We ran B3LYP-D4/C-PCM with no outer waters on the aqueous species Zn(C2H7NO)2(H2O)2²⁺ (octahedral, singlet, ligand bound by 2 alcohol OH and 2 amine N, protonated at coordinated alcohol O ×2; ligand, in any protonation state: ethanolamine) and found that its shortest bond length from Zn to the ligand's amine N is 2.100 Å, its longest bond length from Zn to the ligand's amine N is 2.113 Å, its shortest bond length from Zn to the ligand's alcohol OH is 2.205 Å, its longest bond length from Zn to the ligand's alcohol OH is 2.233 Å, its shortest Zn–O(water) distance is 2.154 Å and its largest Zn–Ow bond distance is 2.171 Å.